Simulation summary

- monoclinic Ti4N5 (titanium nitride) (C2/m, no. 12): derived from our DFT code (r2SCAN) and from the RPA on formation and cohesion (on PBEsol's orbitals) excess of the RPA's formation energy over the functional's 0.24 eV per atom
- rhombohedral TiNbN2 (titanium niobium nitride) (R-3m, no. 166): derived from our DFT code (r2SCAN) and from the RPA on formation and cohesion (on PBEsol's orbitals) excess of the RPA's formation energy over the functional's 0.14 eV per atom
- B1 lanthanum arsenide: derived from our DFT code (r2SCAN) and from the RPA on formation and cohesion (on PBEsol's orbitals) excess of the RPA's formation energy over the functional's 0.18 eV per atom
- hexagonal LaI (lanthanum monoiodide) (P63/mmc, no. 194): derived from our DFT code (r2SCAN) and from the RPA on formation and cohesion (on PBEsol's orbitals) excess of the RPA's formation energy over the functional's 0.05 eV per atom
- orthorhombic Sr(N3)2 (strontium azide) (Fddd, no. 70): derived from VASP (r2SCAN) and from the RPA on formation and cohesion (on r2SCAN's orbitals) excess of the RPA's formation energy over the functional's 0.21 eV per atom
- rock-salt titanium nitride (Fm-3m, no. 225): derived from our DFT code (r2SCAN) and from the RPA on formation and cohesion (on PBEsol's orbitals) excess of the RPA's formation energy over the functional's 0.20 eV per atom